| Compound | Space group | System | measured | Functional | Remark | Result |
|---|---|---|---|---|---|---|
| InGa2Al3As4Sb2 | Cm, #8 | uniaxial [100] strain of +3% | - | r²SCAN | - | volume per atom 26.2 A^3/atom |
| Sc-Zr-Zn-Ga compound ScZrZn4Ga2 | P-6m2, #187 | - | - | MACE-MPA-0 (machine-learned potential) | - | VRH shear modulus G 40.59 GPa; E_Hill 104.8 GPa; elastic constant C11 147.2 GPa; elastic constant C12 81.51 GPa; elastic constant C13 52.68 GPa; elastic constant C33 104.4 GPa |
| LiAg4F5 | I4/m | - | - | r²SCANh | - | theoretical lowest direct band-gap energy E_dir 1.572 eV |
| LiSi2P3 | Imm2, #44 | - | - | GGA-PBEsol | - | ΔH_f -0.30 eV per atom |
| gallium(III) sulfide | Imm2, #44 | - | Ga2S3 (Cc): band gap 3.4 eV | MS0 | - | theoretical lowest direct band-gap energy E_dir 2.219 eV |
| Nb-In-Sn compound Nb6InSn | Pm-3, #200 | - | - | r²SCAN | - | near-Fermi-level density of states (DOS, window half-width ≈ 0.2 eV) 1.448 states/eV per atom |
| ordered Cd0.8Zn0.2S0.2Te0.8 | R3m, #160 | (11-20)-plane biaxial strain: -1.5%, cell clamped out of plane | - | r²SCAN | without LO-TO splitting | maximum zone-center phonon frequency (no LO-TO splitting) 280 1/cm |
| Au2Ge2BiSb | Pm, #6 | uniaxial [001] strain of -1% | - | GGA-PBEsol | - | lowest zone-center optical phonon frequency (negative if imaginary) 37.80 1/cm |
| calcium magnesium antimonide (CaMg2Sb2) | C2/m, #12 | - | - | HSE06@PBE | - | theoretical VBM–CBM gap 1.32 eV |
| H5NCl2 | Imm2, #44 | under 4 GPa pressure | - | DFT-LDA | - | theoretical lowest direct band-gap energy E_dir 6.136 eV |
| ordered MgS0.5Te0.5 | I-42d, #122 | - | - | GGA-PBEsol | - | energy relative to the R3m phase -39.08 meV atom⁻¹ |
| ZnIr2Sn2 | P-3m1 | on the lattice of MgIr2Sn2 | - | GGA-PBEsol | - | phonon resistivity ρ_ph perpendicular to c at T = 300 K 26.30 uOhm cm; ρ_ph(300 K) along c 48.20 uOhm cm; electron-phonon mass enhancement parameter λ 0.830; electron mean free path (EMFP) at 300 K 4.646 nm |